Simulation summary

rock-salt ClLi [Fm3̄m, No. 225] | GW (G0W0 from PBE) | computed band-gap energy 9.2 eV [measured: band gap = 9.4 eV (NaCl structure)]